formula; space group; system; functional; remark; surface energy per unit area [J m⁻²]
(0 0 1) Tl2Pt3Sb2O12 surface; C2/m, monoclinic; -; r2SCAN+rVV10; -; 0.1
(1 0 0) CuReO4 surface; I-4, tetragonal; -; r2SCAN+U; -; 0.1
(10-11) DyPtIn surface; P-62m, hexagonal; -; r²SCAN; -; 1.3
(10-10) LiCo2Ga3 surface; P-3m1, trigonal; -; r²SCAN; -; 1.2
NaBaMgGeN3; C2/m; (100) surface; r²SCAN; -; 0.9
pyrochlore Y2Ge2O7; Fd-3m; (331) surface; r²SCAN; may be polar; 1.6
(0 1 -4) Tb4Hf3O12 surface; P-1, triclinic; -; r²SCAN; -; 1.0
SnGe7B24; Cm; (110) surface; r²SCAN; may be polar; 2.2
(1 1 0) CsAlTe2 surface; C2/c, monoclinic; -; r2SCAN+rVV10; -; 0.3
(10-10) Ca2Mg2Cu6Zn9 surface; R-3m, rhombohedral; -; r²SCAN; -; 1.1
(21-31) YZr2B6 surface; P6/mmm, hexagonal; -; r²SCAN; -; 2.8
(1 0 0) AgAlSi2As4 surface; I-42m, tetragonal; -; r²SCAN; may be polar; 0.8
cotunnite HfO2; Pnma; (001) surface; r²SCAN; -; 1.2
(11-20) ordered Sn0.75Ge0.25Te surface; R3m, rhombohedral; -; r2SCAN+rVV10; -; 0.4
(1 0 7) LiMg2Ga4 surface; I4/mmm, tetragonal; -; r²SCAN; -; 0.6
(11-20) Y4NiRh3BiTe3 surface; R3m, rhombohedral; no spin; r2SCAN+rVV10; may be polar; 1.2
(2 0 1) BiAsO3 surface; Cc, monoclinic; -; r²SCAN; -; 0.5
Hg2GeSiP4; I-4; (100) surface; r²SCAN; -; 0.8
(1 0 0) ordered Mg0.5Hg0.5Sb surface; P2_1/c, monoclinic; -; r²SCAN; -; 0.3
(0 1 1) α-SnS surface; Pnma, orthorhombic; -; r2SCAN+rVV10; -; 0.4
LiAlTe2; I-42d; (110) surface; r2SCAN+rVV10; -; 0.5
(1 0 3) CaPt2Al2 surface; I4/mmm, tetragonal; -; r²SCAN; -; 1.2
(1 1 0) Zr3SiO8 surface; I-42m, tetragonal; -; r²SCAN; -; 1.5
(0 0 1) PbSn2PoTe2 surface; Pnma, orthorhombic; -; r2SCAN+rVV10; -; 0.3
(0 1 3) RaPrCuS3 surface; Pnma, orthorhombic; -; r2SCAN+rVV10; -; 0.8
(0 1 0) K2Ba2TeO6 surface; C2/c, monoclinic; -; r²SCAN; -; 0.6
(0 0 1) TlV3O8 surface; P2_1/m, monoclinic; -; r2SCAN+U; -; 0.1
(0 1 0) YSbO4 surface; P2/c, monoclinic; -; r²SCAN; -; 1.0
Ir6Sn5Bi; P-62m; (11-20) surface; r²SCAN; -; 1.3
(1 1 0) Li2Cd3GeTe3Se3 surface; P1, triclinic; -; r²SCAN; -; 0.3
KBaBi; P63/mmc; (10-10) surface; r2SCAN+rVV10; -; 0.5
(1 0 2) AgInSnSe4 surface; I-4, tetragonal; -; r2SCAN+rVV10; may be polar; 0.6